DFT results

When the reaction SiH3CH3(g) → SiH3* + CH3* (dissociative adsorption; SiH3 goes to the Si rest atom and CH3 to the Si adatom) at an adatom and the nearest rest atom (bare Si and bare Si) on clean Si(111)-2×2 with adatoms (computational cell spanning 1.54 nm^2) is calculated with r²SCAN+rVV10, the change in outward dipole moment per cell from the initial surface to the transition state is 0.33 e Å, the Hirshfeld (stockholder) charge of the reacting C atom in the transition structure is -0.19 e and the change in the cell's outward dipole (with the products adsorbed, from the surface before the step) is 0.27 e Å. When the etch step (*O)3Si(NH2) + HF(g) + NH3(g) → (*O)2SiF(NH2) + *OH + NH3(g) (HF breaking the Si-O back bond, with NH3 as the proton's relay) on α-cristobalite SiO2(101) with 4.9 NH2 per nm² (lateral cell size: 1.63 nm²) is calculated with r²SCAN+rVV10 (remark: the surface is metastable, as it has a lower form), the shift in the out-of-plane dipole per cell relative to the pre-step surface (positive toward vacuum, after reaction and loss of any volatile product) is -0.29 e Å. When the etch step (*N)SiF3 + HF(g) + NH3(g) → *NH + NH3(g) + SiF4(g) (HF breaking the last Si-N back bond, with NH3 as the proton's relay; once the site has reacted with 2 HF) on (0001) surface of β-Si3N4 terminated by OH (6.0 nm⁻²) and NH (6.0 nm⁻²) (lateral cell size: 1.50 nm²) is calculated with r²SCAN+rVV10 (remark: the surface is metastable, as it has a lower form), the shift in the out-of-plane dipole per cell relative to the pre-step surface (positive toward vacuum, after reaction and loss of any volatile product) is 0.48 e Å.